Calculated properties

Task: estimate the DFT-LDA result for P-site As (As_P) (next to 6 Rh and 3 Ti) in TiRhP in P31m, No. 157 (1 in 9).
Answer: density of states within about 0.4 eV of the Fermi level 0.679 states/eV per atom

Q: What does DFT-LDA give for a neutral B interstitial in YCuSi in Pmmm (24-atom cell)?
A: The density of states within about 0.4 eV of the Fermi level is 0.483 states/eV per atom.

Task: estimate the HSE06 hybrid DFT result for Yb2Co3NiSi4 in C222, No. 21.
Answer: density of states within about 0.4 eV of the Fermi level 0.352 states/eV per atom

Task: estimate the r2SCAN meta-GGA result for Mn-site Co (Co_Mn) in Mn2Fe4PdNi5 in P2/m, No. 10 (1 in 4).
Answer: density of states within about 0.4 eV of the Fermi level 0.569 states/eV per atom, spin polarisation near the Fermi level -48.53 %, net spin moment of the cell 45.02 μB and largest spin moment on one atom 3.768 μB